{"formula": "monoclinic HfO2", "sg": "P21/c", "case": "C on O's site next to La on Hf's site, charge -2, spin 1/2, on the O site with 4 Hf at a mean 2.20 Å, about C1 symmetry, nucleus: Hf with 6 O at 2.05 to 2.34 Å and 1 C at 2.15 Å, 2.15 Å from the atom with the most spin", "xc": "DD-PBE0 on HSE06 geometries", "net spin within the atom's Voronoi cell [electrons]": 0.018}